[rev-vdW-DF2] H-capped Si(111) (every first-layer Si bearing a single H), ordered monolayer of the alkene C20H40 (Si-H* + R-CH=CH2 → Si-CH2CH2R*, R = octadecyl), 2-molecule cell, 3.13 molecules/nm² (remark: this kind of calculation missed its lab check): z_max(molecules) − z_max(uncoated surface), excluding H atoms = 15.3 angstrom
[rev-vdW-DF2] clean Au(111), ordered monolayer of the carboxylic acid C13H26O2 (R-COOH → RCOO* + ½ H2, R = dodecyl), 2-molecule cell, 5.49 molecules/nm² (remark: this kind of calculation missed its lab check; without the herringbone reconstruction): z_max(molecules) − z_max(uncoated surface), excluding H atoms = 16.1 angstrom
[rev-vdW-DF2] clean Cu2O(111), ordered monolayer of the phosphonic acid C6H2F5O3P (R-PO(OH)2 → RPO3H* + H*, R = pentafluorophenyl, H* on a surface anion), 2-molecule cell, 3.23 molecules/nm² (remark: this kind of calculation missed its lab check; a non-stoichiometric surface may be more stable; includes a rearrangement of the surface): z_max(molecules) − z_max(uncoated surface), excluding H atoms = 7.1 angstrom
[rev-vdW-DF2] anatase-type TiO2 with a clean exposed (101) plane, ordered monolayer of the thiol C12H23F3S (R-SH → RS* + H*, R = 12,12,12-trifluorododecyl, H* on a surface anion), 2-molecule cell, 3.45 molecules/nm² (remark: this kind of calculation missed its lab check; protons moved, so the layer isn't quite the equation's product): z_max(molecules) − z_max(uncoated surface), excluding H atoms = 12.8 angstrom
[rev-vdW-DF2] bare Ta(110), ordered monolayer of the carboxylic acid C13H26O2 (R-COOH → RCOO* + ½ H2, R = dodecyl), 4.35 molecules per nm², 1 per cell (remark: this kind of calculation missed its lab check; a carboxylate has bent over, and binds through its carbon too): z_max(molecules) − z_max(uncoated surface), excluding H atoms = 14.8 angstrom
[rev-vdW-DF2] bare Co(0001), ordered monolayer of the amine C8H19N (R-NH2 → RNH2*, R = octyl), 3.81 molecules per nm², 1 per cell (remark: this kind of calculation missed its lab check): z_max(molecules) − z_max(uncoated surface), excluding H atoms = 8.4 angstrom
[rev-vdW-DF2] clean Cu(100), ordered monolayer of the carboxylic acid C19H38O2 (R-COOH → RCOO* + ½ H2, R = octadecyl), 2-molecule cell, 5.26 molecules/nm² (remark: this kind of calculation missed its lab check): z_max(molecules) − z_max(uncoated surface), excluding H atoms = 22.6 angstrom
[rev-vdW-DF2] adsorbate-free monoclinic HfO2(001) surface, ordered monolayer of the sulfonic acid C8H18O3S (R-SO3H → RSO3* + H*, R = octyl, H* on a surface anion), 2-molecule cell, 2.53 molecules/nm² (remark: this kind of calculation missed its lab check; includes a rearrangement of the surface): z_max(molecules) − z_max(uncoated surface), excluding H atoms = 6.9 angstrom
[rev-vdW-DF2] clean Ag(111), ordered monolayer of the carboxylic acid C19H38O2 (R-COOH → RCOO* + ½ H2, R = octadecyl), 2-molecule cell, 3.97 molecules/nm² (remark: this kind of calculation missed its lab check): z_max(molecules) − z_max(uncoated surface), excluding H atoms = 17.7 angstrom
[rev-vdW-DF2] bare W(110), ordered monolayer of the amine C10H6F17N (R-NH2 → RNH2*, R = 1H,1H,2H,2H-perfluorodecyl), 2.36 molecules per nm², 1 per cell (remark: this kind of calculation missed its lab check): z_max(molecules) − z_max(uncoated surface), excluding H atoms = 10.9 angstrom
[rev-vdW-DF2] clean Mo(110), ordered monolayer of the sulfonic acid C12H26O3S (R-SO3H → RSO3* + ½ H2, R = dodecyl), 2-molecule cell, 4.09 molecules/nm² (remark: this kind of calculation missed its lab check): z_max(molecules) − z_max(uncoated surface), excluding H atoms = 14.3 angstrom
[rev-vdW-DF2] pristine (0001) face of the α polymorph of Al2O3, ordered monolayer of the thiol C11H24S (R-SH → RS* + H*, R = undecyl, H* on a surface anion), 2-molecule cell, 3.41 molecules/nm² (remark: this kind of calculation missed its lab check): z_max(molecules) − z_max(uncoated surface), excluding H atoms = 10.9 angstrom
[rev-vdW-DF2] bare Ru(0001), ordered monolayer of the amine C12H27N (R-NH2 → RNH2*, R = dodecyl), 4.54 molecules per nm², 2 per cell (remark: this kind of calculation missed its lab check): z_max(molecules) − z_max(uncoated surface), excluding H atoms = 14.1 angstrom
[rev-vdW-DF2] bare monoclinic WO3(001), ordered monolayer of the thiol C10H5F17S (R-SH → RS* + H*, R = 1H,1H,2H,2H-perfluorodecyl, H* on a surface anion), 1.84 molecules per nm², 1 per cell (remark: this kind of calculation missed its lab check; protons moved, so the layer isn't quite the equation's product): z_max(molecules) − z_max(uncoated surface), excluding H atoms = 7.7 angstrom
[rev-vdW-DF2] clean TiN(100), ordered monolayer of the phosphonic acid C18H39O3P (R-PO(OH)2 → RPO3* + H2, R = octadecyl), 2-molecule cell, 3.2 molecules/nm² (remark: this kind of calculation missed its lab check): z_max(molecules) − z_max(uncoated surface), excluding H atoms = 16.4 angstrom
[rev-vdW-DF2] clean Pt(111), ordered monolayer of the thiol C11H24S (R-SH → RS* + ½ H2, R = undecyl), 1-molecule cell, 5 molecules/nm² (remark: this kind of calculation missed its lab check): z_max(molecules) − z_max(uncoated surface), excluding H atoms = 14.0 angstrom
[rev-vdW-DF2] α-SiO2(0001) (quartz) bearing 9.7 geminal Si-OH groups per nm², ordered monolayer of the aminosilane C12H29NSi (O-H* + R-SiMe2(NMe2) → O-SiMe2R* + HNMe2, R = octyl), 2-molecule cell, 3.25 molecules/nm² (remark: this kind of calculation missed its lab check): z_max(molecules) − z_max(uncoated surface), excluding H atoms = 8.9 angstrom
[rev-vdW-DF2] bare wurtzite ZnO(10-10), ordered monolayer of the phosphonic acid C12H27O3P (R-PO(OH)2 → RPO3H* + H*, R = dodecyl, H* on a surface anion), 2.39 molecules per nm², 2 per cell (remark: this kind of calculation missed its lab check): z_max(molecules) − z_max(uncoated surface), excluding H atoms = 9.3 angstrom
[rev-vdW-DF2] bare monoclinic ZrO2(-111), ordered monolayer of the carboxylic acid C5H10O2 (R-COOH → RCOO* + H*, R = butyl, H* on a surface anion), 2.25 molecules per nm², 1 per cell (remark: this kind of calculation missed its lab check): z_max(molecules) − z_max(uncoated surface), excluding H atoms = 3.2 angstrom